With HSE, we obtain for half-Heusler HfRhAs a theoretical VBM–CBM gap of 1.0 eV.
With HSE, we obtain for NaMn(CN)3 (R-3) a theoretical VBM–CBM gap of 2.1 eV.
With HSE, we obtain for Ca1 Cd1 F6 Na2 (P21/c, #14) a theoretical VBM–CBM gap of 7.0 eV.
With HSE, we obtain for SmTbCF2 (P3m1) (remark: 4f levels left out) a theoretical VBM–CBM gap of 1.8 eV.